Computed values

With ωB97X-D3(BJ), we obtain for gaseous W(iPr)F5 (name: pentafluoro(isopropyl)tungsten) a Hirshfeld charge of the tungsten atom of 0.91 e, a Hirshfeld charge q(iPr) of 0.02 e, a lowest Hirshfeld (stockholder) charge at any one fluorine centre of -0.19 e and a most positive Hirshfeld charge on a single F atom of -0.18 e.